Computed values

Si dangling bond (backed by one Ge, one O and one Si) with Sb in place of the Si near the interface of SiO2 on Si0.5Ge0.5(001) strained to Si, 0.7 Å into the Si0.5Ge0.5 from interface 2 by HISS (remark: one site in one model; not checked against measurements) -> passivation reaction energy (negative if exothermic) exchanging atoms with rhombohedral Sb and Si (Fermi level at mid-gap of Si0.5Ge0.5) 0.37 eV